Simulation summary

gas-phase ion-pair formation e⁻ + Ru(dmbd)(CO)2 → Ru(CO)2⁻ + dmbd⁺ + e⁻, dmbd: 2,3-dimethylbutadiene by PBE0-D3(BJ)//ωB97X-D3(BJ) (remark: not checked against measurements) -> 0 K thermochemical threshold energy 9.68 eV
F(ads) on Ir(111) by RPBE//rev-vdW-DF2 (remark: the same calculation in rev-vdW-DF2 missed its lab check on binding energies) -> Gibbs free energy change on adsorption (harmonic) at 200 °C and 10 Pa -2.19 eV, Gibbs free energy change on adsorption (harmonic) at 300 °C and 10 Pa -1.99 eV, Gibbs free energy change on adsorption (harmonic) at 400 °C and 10 Pa -1.79 eV
InGaZnO4 (amorphous, quench rate = 270 K/ps), O atom (bonded to 1 Ga and 2 Zn; to 2 Ga and 2 Zn without the defect; 3.38 Å from the defect) at an O vacancy (charge +2; the missing O was bonded to 1 In and 2 Zn; nearest metals Zn at 2.6 Å, Zn at 2.7 Å, In at 3.1 Å, Zn at 3.5 Å and Ga at 3.6 Å) by LAK on r²SCAN geometries (remark: such values missed their lab check; a learned potential made the glass; includes a lasting rearrangement of the glass) -> oxygen-17 quadrupolar coupling C_Q 3.82 MHz
beta-gallia (C2/m, monoclinic), carbon interstitial defect, net spin moment: 1 μB for charge +3, 0 μB for charge +2, metastable defect configuration for charge +2 by HSE06 (remark: one charge is never the lowest (negative U); a lower electronic state was found; one vibration describes it poorly; the host also self-traps holes; such barriers missed their lab check, and real ones can be far lower) -> classical barrier for hole capture at charge state +2 (configuration-coordinate diagram) 0.00 eV, Marcus barrier height for hole trapping at the defect with charge +2 0.00 eV